Simulation summary

At the HSE06 ΔSCF on r2SCAN+rVV10 geometries level, a surface N atom (bonded to 3 Si, and to Al of the adsorbate; 1.5 Å below the adsorbate-free surface's top heavy atom) beside the adsorbed product of the step AlMe2(OiPr) → AlMe(OiPr)* + Me* on bare β-Si3N4(0001) (coverage 0.67 per nm²) (remark: its lab check passed, but had no case like this; the surface is metastable, as it has a lower form; the product may have lower forms) shows a BE(N 1s) relative to E_vac of the surface prior to adsorption (single-line experimental calibration) of 402.90 eV and a binding energy offset of the nitrogen 1s photoemission peak from the substrate's own peak of 0.24 eV.
According to r2SCAN ΔSCF on r2SCAN+rVV10 geometries, a surface N atom (bonded to 5 Ti, and to Ti of the adsorbate; 0.1 Å above the adsorbate-free surface's top heavy atom) beside the adsorbed product of the step TiCl4 → TiCl3* + Cl* on bare TiN (100) substrate (adsorbed at an areal density of 0.86/nm²) (remark: its lab check passed, but had no case like this; not fully relaxed in its magnetic state; the product may have lower forms) has a BE(N 1s) relative to the Fermi edge with single-line experimental calibration of 397.39 eV, a binding energy offset of the nitrogen 1s photoemission peak from the substrate's own peak of 0.17 eV, an initial-state part of BE(N 1s) − BE(substrate N 1s) of 0.24 eV and a final-state relaxation term in BE(N 1s) − BE(substrate N 1s) of -0.07 eV.
According to HSE06 ΔSCF on r2SCAN+rVV10 geometries, an N atom (bonded to 2 C and Ta; N-C 1.45 Å, N-Ta 2.04 Å) of intact adsorbed Ta(NMe2)5 on surface-fluorinated (-111)-oriented monoclinic HfO2 (fluorine areal density 18.3 nm⁻²) (adsorbed at an areal density of 0.76/nm²) (remark: its lab check passed, but had no case like this; the surface is metastable, as it has a lower form; a bond of the surface opens) has a BE(N 1s) relative to E_vac of the surface prior to adsorption (single-line experimental calibration) of 405.99 eV.
At the HSE06 ΔSCF on r2SCAN+rVV10 geometries level, a surface N atom (bonded to 2 H and Al, and to Ti of the adsorbate; 0.1 Å above the adsorbate-free surface's top heavy atom; one of 2 alike) beside intact adsorbed TiCl4 on AlN(10-10), with one NH2 on each top Al and one H on each top N (coverage 1.08 per nm²) (remark: its lab check passed, but had no case like this) shows a BE(N 1s) relative to E_vac of the surface prior to adsorption (single-line experimental calibration) of 402.57 eV and a binding energy offset of the nitrogen 1s photoemission peak from the substrate's own peak of 1.64 eV.
According to PBEsol ΔSCF on r2SCAN+rVV10 geometries, an N atom (in C12H31MoN4; bonded to 2 C and Mo; accepting an H bond from O) of reacted Mo(NtBu)2(NMe2)2 (turned into C12H31MoN4 (with H from the slab, on O)) on amorphous Al2O3 surface at a coverage of 7.2 OH per nm² (adsorbed at an areal density of 0.45/nm²) (remark: its lab check passed, but had no case like this; one small patch, and a learned potential made the glass; the surface is metastable, as it has a lower form; other products may be lower) has a BE(N 1s) relative to E_vac of the surface prior to adsorption (single-line experimental calibration) of 403.53 eV.